DFT (PBEsol) run on orthorhombic silicon diselenide, cadmium replacing silicon, 1 out of 12 (remark: doubtful: the moment doesn't fit the electron count, so bands are partly filled on this k-mesh) finished: net spin moment of the cell = 1.844 μB, largest spin moment on one atom = 0.302 μB